DFT results

KSi3As3 (space group Pbam, orthorhombic) by r2SCAN meta-GGA -> modulus of rigidity 21 GPa, modulus of elasticity in tension 51 GPa
Na7Ti16O32 (space group I-42m) by r2SCAN meta-GGA -> elongation of the crystal's equilibrium form 1.04, flatness of the minimum-surface-energy crystal shape 1, dominant facet family's share of the equilibrium crystal shape (ECS) area 42 %, weighted surface energy γ̄ (Wulff shape) 0.923 J m-2, formation energy at a particle size of 5 nm -2.927 eV atom⁻¹, sphericity of the equilibrium crystal shape 0.92
Ag2HgSnTe4 (space group I-4, tetragonal) by r2SCAN+rVV10 -> modulus of rigidity 13 GPa, modulus of elasticity in tension 35 GPa
OsSi7O16 (space group C2, monoclinic) by r2SCAN meta-GGA -> calculated density 2.93 g/cm^3, cohesive energy of the solid 6.25 eV atom⁻¹
(3 1 0)-oriented antiperovskite Ni3CdN surface, spin polarization neglected by DFT-LDA -> vacuum work function 4.96 eV
(20-21)-oriented Ru3Os surface (space group P6_3/mmc, hexagonal) by r2SCAN meta-GGA -> vacuum work function 5.03 eV
Ag3SiTe4 (space group I-42m) by r2SCAN+rVV10 -> mean atomic volume 29.9 Å3/atom
BaNi2Si (space group Pmmn, orthorhombic) by r2SCAN meta-GGA -> formation energy -0.47 eV atom⁻¹
GaRuO4 (space group P21/c) by HSE06 hybrid DFT -> computed smallest direct gap 1.79 eV, computed E_gap with SO coupling 1.71 eV
NaAlSi3O8 (space group P-1, triclinic) by r2SCAN meta-GGA -> calculated density 2.63 g/cm^3, decomposition energy ΔE_d (compound minus competing phases) -4 meV per atom, cohesive energy of the solid 6.20 eV atom⁻¹; vs experimental value: density = 2.62 g/cm³ (high-temperature albite)
Hg2Cd (space group I4/mmm, tetragonal) by r2SCAN+rVV10 -> modulus of rigidity 11 GPa, modulus of elasticity in tension 31 GPa
Ba3P4 (space group Fdd2, orthorhombic) by r2SCAN meta-GGA -> net magnetization 0.00 Bohr magnetons per atom
AgVAs2Se6 (space group P1, triclinic) by r2SCAN+rVV10 -> formation energy -0.27 eV atom⁻¹
Bi7WAs8S24 (space group P1, triclinic) by r2SCAN+rVV10 -> net magnetization 0.00 Bohr magnetons per atom
Mg2CdO3 (space group P-3m1, trigonal) by r2SCAN meta-GGA -> mean atomic volume 10.5 Å3/atom
Li2SrI4 (space group C2/m) by r2SCAN+rVV10 -> calculated density 3.80 g/cm^3, decomposition energy ΔE_d (compound minus competing phases) 26 meV per atom, cohesive energy of the solid 3.16 eV atom⁻¹